Simulation summary

With r2SCAN meta-GGA, we obtain for zinc-blende GaAs [F-43m] (+0.75% shear strain between [110] and [001]) a lowest ω_opt(Γ) (< 0 if imaginary) of 265.3 cm-1.
With BEEF-vdW, we obtain for CsKPdCl4 [Pmmm] a lowest ω_opt(Γ) (< 0 if imaginary) of 50.15 cm-1.